First-principles data

Within evGW0@r²SCAN, Zn₂CdIn₃P₃Se₃ [No. 8] is found to have a calculated VBM–CBM gap of 1.8 eV.